Task: estimate the r2SCAN result for Ba2SrIn2 (C2/m).
Answer: unscreened plasma energy of free electrons 2.02 eV, least unscreened plasma energy over polarisations 1.68 eV, lowest plasmon 8.80 eV, plasmonic quality −ε1/ε2 at 633 nm 0.14, sunlight absorbed by an opaque piece 47 % and daylight through a 10 nm film 37 %